With LAK on r2SCAN geometries, we obtain for an In atom (bonded to 5 O and 1 H; to 6 O without the defect; 1.85 Å from the defect) at interstitial H (charge -1; as H on metal; nearest metals Zn at 1.7 Å, In at 1.8 Å, Ga at 2.9 Å, Zn at 3.0 Å and In at 3.2 Å) in amorphous InGaZnO4 (remark: such values missed their lab check, which had only other elements; a learned potential made the glass; usually not the lowest form at this charge; includes a lasting rearrangement of the glass) a quadrupole coupling C_Q of ¹¹⁵In of 98 MHz.
Calculations on an O vacancy with added 2 H near the interface of amorphous HfO2 on amorphous InGaZn4O7 (1.0 Å into the amorphous HfO2 from interface 1) with HISS (remark: one site in one model; shallow levels aren't counted; the passivant doesn't stay bonded at the defect; the defect moves or rebonds away from this site; its depth differs with its charge) yield a stable charge across the gap of amorphous InGaZn4O7 of 4 e.
Calculations on solid Al(iPr-guan)2(NMe2) (molecular crystal, space group C2/c, 2 formula units per primitive cell) with rev-vdW-DF2 (remark: this method missed its lab check on differences between like compounds; this functional's sublimation energies depend on the pseudopotentials) yield a static sublimation energy (no vibrations) of 136.1 kJ/mol, a sublimation enthalpy at 298 K (estimated as the static energy minus 2RT) of 131.1 kJ/mol, an energy to separate the crystal into unrelaxed molecules of 144.5 kJ/mol and an energy change of a free molecule on relaxing from its shape in the crystal of -8.5 kJ/mol.
With r2SCAN, we obtain for interstitial N at the Σ5(310)[001] STGB in CsCl-type NiAl (areal solute density 1.29 atoms/nm²) a shortest N-Al distance of 1.81 Å, a shortest N-Ni distance of 2.03 Å and an expansion normal to the boundary, relative to the clean one of 0.03 Å.
Calculations on the reaction SiCl3* + H* → SiCl2* + HCl(g) (elimination from an adsorbed fragment; the group's Cl leaves with the other site's H, and its Si atom bonds to that site) at neighbouring atoms of two dimers in one row (Ge-SiCl3 and Ge-H) on otherwise H-covered Si(001)-2×1 (2.36 nm² cell) with transition-state theory on HSE06-D3(BJ)//r2SCAN+rVV10 with a CCSD(T) cluster correction (remark: not checked against measurements) yield a log10 of the rate constant of crossing the barrier in s⁻¹ (400 °C) of -10.0, a log10 of the rate constant of crossing the barrier in s⁻¹ (600 °C) of -4.5, a log10 of the rate constant of crossing the barrier in s⁻¹ (800 °C) of -1.1 and a log10 of the rate constant of crossing the barrier in s⁻¹ (1000 °C) of 1.3.
With HSE06, we obtain for a La_Al center in sapphire (Al₂O₃) (charge +2, spin 1, about C1 symmetry, nucleus: O with 3 Al at 1.87 to 1.95 Å, 1 O at 2.10 Å and 1 La at 2.23 Å, 2.1 Å from the atom with the most spin) a net p spin on the atom (in its PAW sphere) of 0.320 electrons.
With rev-vdW-DF2, we obtain for solid Zr(C8H13O3)2(OiPr)2 (C8H13O3 has SMILES CC([O-])=CC(=O)OC(C)(C)C) (molecular crystal, sp. gr. C2/c, Z_prim = 2, one ordered configuration of the disordered crystal) a mean Zr-O bond length of 2.104 Å, a shortest intermolecular H-H contact of 2.21 Å, a shortest intermolecular C-H contact of 2.80 Å and a shortest intermolecular O-H contact of 2.63 Å.
With r2SCAN on r2SCAN+rVV10 geometries, we obtain for a C atom (in C12H33N4Zr; bonded to 2 H, N and C; C-N 1.48 Å, C-C 1.51 Å) of reacted Zr(NEtMe)4 (turned into C12H33N4Zr (with H from the slab, on O)) on α-quartz SiO₂(0001) surface at a geminal hydroxyl coverage of 9.7 nm⁻² (coverage 0.70 × 10¹⁴ cm⁻²) (remark: other products may be lower) a Bader charge of C (ground state) of 0.36 e, a Bader charge of C (with the core hole, counting its charge) of -0.77 e and an adsorbate's gain of Bader electrons with the core hole (which overstates the charge transfer) of 0.06.
Calculations on a C atom (in C5H7O2; bonded to H and 2 C) of reacted acetylacetone (enol) (split into C5H7O2 (on Zr) and H (on O)) on hydroxylated monoclinic ZrO2(-111), with 4.5 bridging OH per nm² (coverage 0.75 per nm²) with r2SCAN ΔSCF on r2SCAN+rVV10 geometries (remark: its lab check passed, but had no case like this; other products may be lower) yield a core-level C 1s binding energy (from the vacuum level of the adsorbate-free surface, calibrated to one measured line) of 289.00 eV.
With r2SCAN+rVV10, we obtain for the reaction MoO2Cl2 → MoO2Cl2* (between the inhibitors) at a full inhibitor layer of trimethoxy(propyl)silane (bound by Si(nPr)(OMe)3 → SiC6H15O3* + ½ H2; 1.9 per nm²) on bare Ru(0001) (1.57 nm² cell) (remark: not checked against measurements; the inhibitors move aside, over an unknown barrier) a reaction energy (from the separated reactants to the adsorbed products) of -2.07 eV.
Calculations on ReO⁺ formation from gas-phase ReOCl (e⁻ + ReOCl → ReO⁺ + Cl + 2e⁻) with B2GP-PLYP-D3(BJ)//ωB97X-D3(BJ) (remark: not checked against measurements; a ground state's spin is unsure) yield a thermochemical threshold energy at 0 K of 13.58 eV.
With BEEF-vdW on rev-vdW-DF2 geometries, we obtain for an ordered monolayer of the amine C18H39N (R-NH2 → RNH2*, R = octadecyl) on bare TiN(100) (3.2 molecules per nm², 2 per cell) (remark: this kind of calculation missed its lab check; such changes were mostly too negative) a change in work function on coating of -1.35 eV.
Calculations on the gas-phase reaction SnMe(NMe2)3 + NH3 → Sn(NH2)(NMe2)3 + CH4 with transition-state theory on ωB97M(2)//PBE0-D3(BJ) (remark: not checked against measurements; the barrier from the reactants' complex may be much higher) yield a log10 of the rate per molecule in s⁻¹ under 100 Pa of the co-reactant (200 °C) of -16.7, a log10 of the rate per molecule in s⁻¹ under 100 Pa of the co-reactant (300 °C) of -13.3 and a log10 of the rate per molecule in s⁻¹ under 100 Pa of the co-reactant (400 °C) of -10.9.
With transition-state theory with Eckart tunneling on PW6B95-D3(BJ)//ωB97X-D3(BJ), we obtain for the gas-phase silylation Al(CH3)3 + Si2H6 → Al(SiH3)(CH3)2 + SiH3CH3 (remark: not checked against measurements) a log10 of the rate constant in cm³ molecule⁻¹ s⁻¹ (100 °C, high-pressure limit) of -31.5, a log10 of the rate constant in cm³ molecule⁻¹ s⁻¹ (200 °C, high-pressure limit) of -27.9, a log10 of the rate constant in cm³ molecule⁻¹ s⁻¹ (300 °C, high-pressure limit) of -25.6 and a log10 of the rate constant in cm³ molecule⁻¹ s⁻¹ (400 °C, high-pressure limit) of -23.9.
With HSE06, we obtain for a P_Al center in indium aluminum arsenide (In₃AlAs₄) (P4̄3m, No. 215) (chemically ordered alloy) (remark: a charge may not be stable) an emission width at 300 K (hole capture at charge +1) of 0.26 eV.
With r2SCAN + T-matrix and Boltzmann transport, we obtain for a P_O center in monoclinic HfO₂ (3-fold O site, q = +5, relaxed to an off-site P_i–V_O-like geometry, no phonon–carrier scattering, defect density 1e20 cm⁻³) (remark: this method missed its lab check on dopants that give free carriers; the defect's scattering is probably a little low; the host's anharmonic force constants fit less well than usual) a mean phonon-defect scattering rate from the force-constant change alone (1.5 THz) of 17 ns⁻¹, a mean phonon-defect scattering rate from the force-constant change alone (2 THz) of 58 ns⁻¹, a mean phonon-defect scattering rate from the force-constant change alone (3 THz) of 140 ns⁻¹, a mean phonon-defect scattering rate from the force-constant change alone (4 THz) of 160 ns⁻¹, a mean phonon-defect scattering rate from the force-constant change alone (6 THz) of 190 ns⁻¹ and a mean phonon-defect scattering rate from the force-constant change alone (8 THz) of 210 ns⁻¹.